CuMoTi<sub>2</sub> (space group Fm-3m), neutral missing Cu atom, periodic cell with 32 atoms / HSE06 / D(E) averaged from about 0.4 eV below to about 0.4 eV above E<sub>F</sub>: 0.604 states/eV per atom
Ca3PdIn3Ge2 (space group P31m) / r2SCAN / D(E) averaged from about 0.4 eV below to about 0.4 eV above E<sub>F</sub>: 0.309 states/eV per atom
Pt<sub>8</sub>Ir (space group I4/mmm) / r2SCAN+SOC / average volume per atom: 15 Å3/atom
Rh<sub>3</sub>Y<sub>2</sub>Si (space group P6<sub>3</sub>/mmc), neutral antisite Rh on the Y sublattice, periodic cell with 36 atoms / PBEsol / D(E) averaged from about 0.4 eV below to about 0.4 eV above E<sub>F</sub>: 0.582 states/eV per atom